Computed values

We ran HSE06 with spin-orbit coupling on trigonal Cd2SrSb2 (P-3m1, trigonal) and found that its offset of the lowest direct bandgap above the fundamental bandgap (HSE06 hybrid functional with spin–orbit interaction) is 0.05 eV and its Eg(HSE06) − Eg(HSE06+SOC) is 0.25 eV.

When CaAg2Cd10 (Fmmm) is calculated with r2SCAN+rVV10, the bulk elastic modulus is 66 GPa.